DFT results

- Ta2Ru (I4/mmm), (001) surface: PBEsol work function 3.83 eV
- ThCr2Si2-type LaCo2Si2 (I4/mmm), (103) surface: r2SCAN work function 3.64 eV
- Fe3C (P6322), (20-21) surface: r2SCAN work function 4.18 eV
- pyrite-type rhodium diselenide (110) surface: r2SCAN work function 5.17 eV
- MnCo2Al4 (0001) surface (R-3m): r2SCAN work function 4.10 eV
- SrPd2Sn4 (201) surface (Cmcm): r²SCAN+rVV10 work function 3.98 eV
- Fe2Pd5 (C2/c), (010) surface: r2SCAN work function 4.71 eV
- Ba3LaAu4 (111) surface (P4/mmm): r2SCAN work function 2.39 eV
- HfW7 (P4/mmm), (201) surface: r2SCAN work function 4.10 eV
- Ni7PtSi8 (-111) surface (P-1), NM calculation: r2SCAN work function 4.68 eV
- MgNiAl3 (11-2) surface (P21/m), NM calculation: r2SCAN work function 4.15 eV
- Ni5Cu2Sb (116) surface (I4/mmm), NM calculation: r²SCAN+rVV10 work function 4.82 eV
- ZrFe3 (10-10) surface (P63/mmc): r2SCAN work function 3.90 eV
- HfTiAl (P63/mmc), (10-13) surface: r2SCAN work function 3.84 eV
- BaMg4Si3 (101) surface (P4/mmm): r2SCAN work function 2.24 eV
- Sc3Te2Se2 (001) surface (C2/m): r2SCAN work function 4.33 eV